Simulation summary

- Ti3Ni2Sn3 in P3m1: r2SCAN+rVV10 magnetic moment 0.00 μ_B/atom